Computed values

* trigonal GeGa4Te7 [P-3m1]: PBE+D3(BJ) ΔHf -0.17 eV per atom
* As2P5Cl3 [Cm]: PBE+D3(BJ) ΔHf -0.10 eV per atom
* rhombohedral Al6C3N2 [R-3m]: PBE+D3(BJ) (remark: doubtful: it includes the strain energy of another functional's geometry) ΔHf -0.53 eV per atom
* hexagonal LiNa2CuSe2 [P-6m2]: PET-OMAD-S (machine-learned potential) ΔHf -0.84 eV per atom
* tetragonal Ti3Ta2Rh4Cu [P4mm]: RPBE (remark: doubtful: it includes the strain energy of another functional's geometry) ΔHf -0.44 eV per atom
* Na2TaNbO6 [R3]: GGA-PBE ΔHf -2.60 eV per atom
* tetragonal PbBi2S2Te2 [I-4m2]: GGA-PBEsol (remark: doubtful: it includes the strain energy of another functional's geometry) ΔHf -0.13 eV per atom
* monoclinic HfVO4 [Pc]: r²SCAN (remark: doubtful: it includes the strain energy of another functional's geometry) ΔHf -3.21 eV per atom
* rhombohedral Ge2Bi4Se3Te5 [R3m]: rev-vdW-DF2 ΔHf -0.05 eV per atom
* orthorhombic Li2ClBr [Amm2]: GGA-PBE ΔHf -1.65 eV per atom
* trigonal SbPbPO6 [P312]: MACE-MPA-0 (machine-learned potential) ΔHf -1.73 eV per atom
* hexagonal Al2SeS [P-6m2]: PBE+D4 ΔHf -0.78 eV per atom
* trigonal BTaC2 [P3m1]: r²SCAN ΔHf 0.52 eV per atom
* monoclinic TlMn3Fe4O12 [C2/m]: PBE+U ΔHf -1.67 eV per atom
* orthorhombic Ge5C3 [Pmm2]: GGA-PBEsol ΔHf 0.50 eV per atom
* rhombohedral GeZn4O5 [R3m]: SevenNet-0 (machine-learned potential) ΔHf -1.31 eV per atom